{"formula": "Ag at the Σ7 (21-30)[0001] symmetric tilt grain boundary in hcp Ru", "case": "substituting for Ru 0.8 Å from the boundary plane, one solute atom per 0.61 nm²", "xc": "DFT-r2SCAN", "remark": "this method missed its lab check", "impurity segregation energy with respect to the substitutional position in bulk Ru (negative = attractive) [eV]": -0.51}